{"formula": "Cd2SeTe", "sg": "I-42d", "case": "S atom occupying a Te lattice site (STe), 1 of 8 replaced", "xc": "DD-RSH-CAM", "remark": "doubtful", "theoretical widest gap near the Fermi level [eV]": 1.485}